PBEsol (partly with r²SCAN force constants) + T-matrix and Boltzmann transport predicts that In-site Cu in zinc-blende indium monophosphide (F4̄3m, cubic) (charge state -2, free-carrier scattering neglected, defect concentration 1 × 10²⁰ cm⁻³) (remark: the same calculation in r2SCAN missed its lab check on dopants that give free carriers; the defect's scattering is probably a little low; the change in the bonds probably reaches beyond the atoms calculated) has a drop in κ_lat at T = 300 K of 39 % and a 1/κ_defective − 1/κ_pristine at 300 K of 12 m K/kW.